First-principles data

Task: estimate the BEEF-vdW on rescaled rev-vdW-DF2 geometries result for Zn in place of one Si atom 1.9 Å below the Si-terminated NbSi2(10-12) surface (remark: the same calculation in rev-vdW-DF2 missed its lab check on pure metals).
Answer: Zn_Si defect formation energy with chemical potentials from solid Zn and solid Si 1.43 eV and ΔE$_{seg}$ (this site minus the equivalent site at 4.1 Å depth) 0.23 eV

Q: What does DD-RSH-CAM give for interstitial argon in B3 aluminum arsenide (remark: a lower state may be missing; this method missed its lab check)?
A: The only stable charge state q is 0.00 e.

Q: What does PBE0-D3(BJ)//ωB97X-D3(BJ) give for the gas-phase dissociation GeH3(OMe) → GeH3 + OCH3 (remark: not checked against measurements)?
A: The bond dissociation energy at 0 K is 3.49 eV.

Q: What does r2SCAN+rVV10 give for an F atom (bonded to Si of the surface; F-surface Si 1.65 Å) of reacted NF3 (split into N (on Si) and 3 × F (on Si)) on Si(100)-(2×1) with the dangling bond of every dimer atom saturated by one Cl (surface concentration Γ = 0.85 nm⁻²) (remark: other products may be lower)?
A: The perpendicular height above the outermost heavy atom of the adsorbate-free substrate is -2.5 angstrom.

Task: estimate the ωB97M-V//ωB97X-D3(BJ) result for the gas-phase dissociation MnO(OH)2⁺ → MnO(OH)⁺ + OH (remark: not checked against measurements; a ground state's spin is unsure; spin-contaminated).
Answer: dissociation energy at 0 K 2.61 eV

Task: estimate the transition-state theory on optB88-vdW//r2SCAN+rVV10 result for the reaction N-[C4H8O]* + Hf(OtBu)4 → N-Hf(OtBu)3* + [C4H8O]OtBu* (Hf(OtBu)4 = tetrakis(tert-butoxo)hafnium) at a full inhibitor layer of butanal (bound by butanal → C4H8O*; 0.9 per nm²) on a-Si$_{3}$N$_{4}$ with an areal density of 4.3 per nm² for NH$_{2}$ and 4.3 per nm² for NH (10 Pa gas pressure, 1.16 nm² cell) (remark: not checked against measurements; a higher saddle may lie on the way; an unconfirmed saddle; crowded by its periodic images; its edge-sharing tetrahedra may be unusually reactive; one patch of a glass that a learned potential made; the slab has a lower form; with estimated vibrations).
Answer: log10(k/s⁻¹) from the adsorbed state at 250 °C -14.2

Q: What does RPBE on rescaled r2SCAN geometries give for a free-standing 0.21 nm thick (0001) film of VSi2 (P6222) (1 atomic layer, 300 K, current along [10-10]) (remark: not checked against measurements)?
A: The ballistic Landauer conductance per unit width at μ − E$_{F}$ = -0.2 eV is 4.78 G₀/nm, the ballistic Landauer conductance per unit width at μ − E$_{F}$ = -0.1 eV is 3.76 G₀/nm, the ballistic Landauer conductance per unit width at μ − E$_{F}$ = +0.1 eV is 3.17 G₀/nm and the ballistic Landauer conductance per unit width at μ − E$_{F}$ = +0.2 eV is 3.30 G₀/nm.

Task: estimate the r2SCAN+rVV10 result for TiO$_{2}$(110) (rutile, initially clean) following 1:2 O-to-Br exchange of 2.6 O/nm² (lateral cell area of 1.15 nm²) (remark: a rebuilt layer, which a real surface needn't reach; from a provisional projection; sensitive to the slab's thickness).
Answer: average Ti-O back-bond ICOHP before surface modification (bonds that stay intact, surface Ti that receives 1 added Br) -4.12 eV and mean ICOHP per intact Ti–O back bond in the modified surface, surface Ti carrying 1 added Br -4.15 eV